Computed values

crystal  space group  system  functional  remark  result
SrCdCu4O6  No. 25  +3.6% biaxial strain in (001), no Poisson relaxation  r2SCAN+D3(BJ)  -  electronic DOS in a window of about ±0.4 eV centered on the Fermi energy 0.308 states/eV per atom; strain-induced change in total energy 29.52 meV atom⁻¹; average in-plane stress (σxx + σyy)/2 (tensile > 0) 10.42 GPa
SrYSi4  No. 119  in the unit cell of SrYAl4  r2SCAN+SOC  -  electronic DOS in a window of about ±0.2 eV centered on the Fermi energy 0.428 states/eV per atom
B5Bi2As2Sb  No. 160  (0001) in-plane biaxial strain of +2%  DFT-PBEsol  -  lowest optical-branch frequency at the BZ center (negative for an imaginary mode) 49.67 1/cm
RuZn2  P4/mmm  -  rSCAN  doubtful  electronic DOS in a window of about ±0.2 eV centered on the Fermi energy 0.548 states/eV per atom; average Fermi velocity 3.967 10⁵ m/s